Computed values

| Formula | Space group | System | Method | Remark | Result |
|---|---|---|---|---|---|
| ordered MnSe0.5Te0.5 | Cm, no. 8 | neutral V_Te, 32-atom simulation cell, with respect to the elemental phases | r²SCAN+rVV10 | doubtful: it includes the strain energy of another functional's geometry | formation energy E_f 3.17 eV |
| Al2CTe | R3m, no. 160 | (11-20) surface plane, 9.1 Å thick film | DFT-PBEsol | - | mean distance to the closest neighbouring atom 2.104 Å; vertical distance between the film's topmost and bottommost nuclei 8.451 Å; smallest interatomic separation 1.855 Å |
| BaNaP6 | Cm, no. 8 | Hf_Na, 1 in every 4 substituted | DFT-r2SCAN | - | D(E) averaged from about 0.4 eV below to about 0.4 eV above EF 0.135 states/eV per atom |
| GeSb2Se2Te2 | Cm, no. 8 | - | rVV10 | - | a-axis lattice constant 7.324 Å; b 4.228 Å; c-axis length 13.74 Å; density ρ 5.783 g/cm³; mean distance to the closest neighbouring atom 2.912 Å; mean separation ⟨d⟩ between germanium and its 3 closest neighbors 2.850 Å |
| magnesium peroxide | R-3m, no. 166 | (11-20) surface plane, 4.8 Å thick film | DFT-r2SCAN | doubtful: it includes the strain energy of another functional's geometry | γ_surf 1.70 J m-2 |
| magnesium titanate | C2/m, no. 12 | (001) surface plane, 11.8 Å thick film | DFT-PBE | - | mean distance to the closest neighbouring atom 1.913 Å; vertical distance between the film's topmost and bottommost nuclei 10.55 Å; smallest interatomic separation 1.829 Å |
| Ga6As5Sb | R3, no. 146 | - | DFT-r2SCAN | - | a-axis lattice constant 7.012 Å; c-axis length 20.04 Å |
| Zr2AlN MAX phase | - | Hf_Zr, 6.25% Hf substitution | DFT-PBEsol | - | D(E) averaged from about 0.4 eV below to about 0.4 eV above EF 0.371 states/eV per atom |